DFT results

SrZn$_4$O$_5$ (space group P6$_3$mc) by hybrid DFT (HSE06) → theoretical least direct gap 2.35 eV
BaBi$_2$O$_4$ (space group C2/c) by hybrid DFT (HSE06) → theoretical least direct gap 3.99 eV, theoretical band gap with spin-orbit coupling 3.81 eV
R-phase BFO by hybrid DFT (HSE06) → theoretical least direct gap 3.57 eV, density 8.27 g/cm³, energy above competing phases 25 meV/atom; vs experiment: density = 8.331 g/cm³ (perovskite, from unit-cell volume)
K$_4$Bi$_2$O$_5$ (space group P-1) by hybrid DFT (HSE06) → theoretical least direct gap 3.76 eV, theoretical band gap with spin-orbit coupling 3.69 eV
PbSe₄Tm₂ (space group I4̄2d) by hybrid DFT (HSE06) (remark: 4f levels left out) → theoretical least direct gap 2.60 eV, theoretical band gap with spin-orbit coupling 2.05 eV
WZ gallium(III) arsenide by hybrid DFT (HSE06) → theoretical least direct gap 1.29 eV, theoretical band gap with spin-orbit coupling 1.17 eV, density 5.24 g/cm³, energy above competing phases 11 meV/atom; vs experiment: GaAs (F-43m): band gap = 1.43 eV (bulk), band gap = 1.42 eV (300 K); GaAs (cubic, F-43m): density = 5.32 g/cm³ (298 K)
MgHgCd$_2$Te$_4$ (space group I-42m) by r2SCANh → theoretical least direct gap 1.67 eV, density 5.72 g/cm³, energy above competing phases 6 meV/atom
alpha-arsenic(III) selenide by hybrid DFT (HSE06) → theoretical least direct gap 2.25 eV; vs experiment: As2Se3 (phase not stated): smallest direct gap = 2.0 eV (single crystal, 300 K, optical absorption)
SrMn$_2$F$_6$ (space group P-31m) by r2SCAN+U+rVV10 → theoretical least direct gap 3.55 eV, theoretical band gap with spin-orbit coupling 3.34 eV
lanthanum formate (space group R3m) by hybrid DFT (HSE06) → theoretical least direct gap 6.14 eV
GaSiO$_3$ (space group P-31m) by hybrid DFT (HSE06) → theoretical least direct gap 5.44 eV, theoretical band gap with spin-orbit coupling 5.44 eV
ilmenite potassium metaantimonate by DFT (r2SCAN) → theoretical least direct gap 3.76 eV
Ca$_3$Bi$_2$Ge$_3$O$_{12}$ (space group Ia-3d) by r2SCANh → theoretical least direct gap 4.06 eV, theoretical band gap with spin-orbit coupling 3.57 eV, density 5.80 g/cm³, energy above competing phases 41 meV/atom
Na$_4$ZrS$_4$ (space group P4$_2$/nmc) by hybrid DFT (HSE06) → theoretical least direct gap 3.78 eV
FeHfI$_6$ (space group P-31c) by hybrid DFT (HSE06) → theoretical least direct gap 2.86 eV
indium monoselenide (space group R-3m) by hybrid DFT (HSE06) → theoretical least direct gap 1.11 eV, theoretical band gap with spin-orbit coupling 1.08 eV; vs experiment: InSe (phase not stated): band gap = 1.3 eV (300 K); InSe (rhombohedral, R3m): smallest direct gap = 1.35 eV